* AgGeInO4 (space group I-4, no. 82): SevenNet-l3i5 (machine-learned potential) single-crystal elastic constant C44 16.58 GPa, ν (Hill average) 0.391, longitudinal sound velocity vl (polycrystalline) 3.787 km s⁻¹, aggregate shear-wave velocity VS 1.602 km s⁻¹, Debye temperature from elastic constants 209.2 K
* Sc2FeIn (space group P4/mmm): PET-OMat-S (machine-learned potential) single-crystal elastic constant C44 47.99 GPa, ν (Hill average) 0.275, longitudinal sound velocity vl (polycrystalline) 4.936 km s⁻¹, aggregate shear-wave velocity VS 2.751 km s⁻¹, Debye temperature from elastic constants 343.2 K
* AuNi2Ta (space group Fmmm, no. 69): EAM (force field) single-crystal elastic constant C44 85.68 GPa, ν (Hill average) 0.418, longitudinal sound velocity vl (polycrystalline) 3.620 km s⁻¹, aggregate shear-wave velocity VS 1.357 km s⁻¹, Debye temperature from elastic constants 190.4 K
* YIrBi (space group P-62m): PET-OMat-S (machine-learned potential) single-crystal elastic constant C44 47.42 GPa, ν (Hill average) 0.316, longitudinal sound velocity vl (polycrystalline) 3.737 km s⁻¹, aggregate shear-wave velocity VS 1.940 km s⁻¹, Debye temperature from elastic constants 228.2 K
* AgHg2S4Tl (space group I-42m, no. 121): PET-OMat-S (machine-learned potential) single-crystal elastic constant C44 24.17 GPa, ν (Hill average) 0.348
* Rb5CuBi2 (space group R-3m): HSE single-crystal elastic constant C44 1.53 GPa, ν (Hill average) 0.357, longitudinal sound velocity vl (polycrystalline) 2.101 km s⁻¹, aggregate shear-wave velocity VS 0.989 km s⁻¹, Debye temperature from elastic constants 94.97 K
* PbPo2Sn (space group R-3m, no. 166): PET-MAD-S 1.6 (machine-learned potential) single-crystal elastic constant C44 31.84 GPa, ν (Hill average) 0.366, longitudinal sound velocity vl (polycrystalline) 2.505 km s⁻¹, aggregate shear-wave velocity VS 1.150 km s⁻¹, Debye temperature from elastic constants 117.1 K
* C2Mo2Ta (space group C2/m, no. 12): MACE-MPA-0 (machine-learned potential) single-crystal elastic constant C44 111.6 GPa, ν (Hill average) 0.302, longitudinal sound velocity vl (polycrystalline) 6.460 km s⁻¹, aggregate shear-wave velocity VS 3.442 km s⁻¹, Debye temperature from elastic constants 501.9 K
* Hf2PtSi2 (space group P4/mbm, no. 127): PET-OMat-S (machine-learned potential) single-crystal elastic constant C44 104.0 GPa, ν (Hill average) 0.281, longitudinal sound velocity vl (polycrystalline) 4.744 km s⁻¹, aggregate shear-wave velocity VS 2.618 km s⁻¹, Debye temperature from elastic constants 340.8 K
* CaN4Si2Zn (space group I-4, no. 82): GGA-PBEsol single-crystal elastic constant C44 126.0 GPa, ν (Hill average) 0.300, longitudinal sound velocity vl (polycrystalline) 8.046 km s⁻¹, aggregate shear-wave velocity VS 4.303 km s⁻¹, Debye temperature from elastic constants 639.6 K
* Sr4Se3Te (space group I4/mmm): PET-OMAD-S (machine-learned potential) single-crystal elastic constant C44 18.06 GPa, highest zone-center phonon frequency of the computed cell 168.2 cm⁻¹, ν (Hill average) 0.259, longitudinal sound velocity vl (polycrystalline) 4.084 km s⁻¹, aggregate shear-wave velocity VS 2.329 km s⁻¹, Debye temperature from elastic constants 244.3 K
* Fe5Ni3PdPt (space group P4mm, no. 99): PET-OMat-S (machine-learned potential) single-crystal elastic constant C44 119.8 GPa, ν (Hill average) 0.230, longitudinal sound velocity vl (polycrystalline) 5.044 km s⁻¹, aggregate shear-wave velocity VS 2.989 km s⁻¹, Debye temperature from elastic constants 428.0 K
* FeMnNi2 (space group R3m, no. 160): SevenNet-l3i5 (machine-learned potential) single-crystal elastic constant C44 73.21 GPa, ν (Hill average) 0.373, longitudinal sound velocity vl (polycrystalline) 7.168 km s⁻¹, aggregate shear-wave velocity VS 3.225 km s⁻¹, Debye temperature from elastic constants 491.2 K
* HfMo2N6Nb3 (space group P3m1, no. 156): PET-OMAD-S (machine-learned potential) single-crystal elastic constant C44 166.2 GPa, ν (Hill average) 0.283
* Ag5Cu3 (space group I4mm): EAM (force field) single-crystal elastic constant C44 57.21 GPa, ν (Hill average) 0.357, longitudinal sound velocity vl (polycrystalline) 4.274 km s⁻¹, aggregate shear-wave velocity VS 2.014 km s⁻¹, Debye temperature from elastic constants 272.9 K
* Ti2PtAl3 (space group P63/mmc): EAM (force field) (remark: doubtful: it relaxed to a cell whose proportions differ from the given one's by over 8%) single-crystal elastic constant C44 17.46 GPa, ν (Hill average) 0.400, longitudinal sound velocity vl (polycrystalline) 4.532 km s⁻¹, aggregate shear-wave velocity VS 1.853 km s⁻¹, Debye temperature from elastic constants 244.9 K